First-principles data

Calculations on the (110) surface of FeCoAl2 in Fm-3m (6.0 Å film) with PBEsol+DMFT yield a largest persistent d-electron local moment in the paramagnet of 1.322 μB, a highest instantaneous on-site magnetic moment of the d electrons of 2.035 μB and a ratio of the quasiparticle effective mass to the band mass of 2.219.
Calculations on Gd substituting for Y in BaYF5 in P4/mmm (1 in 4) with DD-RSH-CAM yield a calculated maximum gap around the Fermi energy of 11.91 eV, a calculated HOMO-LUMO gap of 11.91 eV, a net magnetic moment of the simulation cell (spin only) of 7 μB and a maximum spin magnetic moment on a single atom of 6.915 μB.
With MACE-MPA-0 (machine-learned potential), we obtain for the (311) facet of L12 AgPd3 (10.6 Å thick film) a γ_surf of 1.45 J m-2.
With r2SCAN+rVV10, we obtain for the neutral H interstitial in VBa2PO7 in #8 (33-atom supercell) a net magnetic moment of the simulation cell (spin only) of 1 μB and a maximum spin magnetic moment on a single atom of 0.722 μB.
Calculations on TiNi2SiGe in Fmm2 with MS-PBEl yield a density of states within about 0.4 eV of the Fermi energy of 0.690 states/eV per atom.
Calculations on a 2D slab of USeO5 in #11 (thickness 1 layer) with HSE06+D3(BJ) yield a calculated minimum direct band gap of 4.437 eV and a hole effective mass (harmonic mean over directions) of 2.501 m₀.
Calculations on GaIr2CaSi in #129 with PET-MAD-S 1.6 (machine-learned potential) yield a min. optical phonon freq. at Γ (imag. as negative) of 57.21 cm⁻¹.
Calculations on ScPt6Al in P4/mmm with SCAN+rVV10 yield a density of states within about 0.4 eV of the Fermi energy of 0.520 states/eV per atom.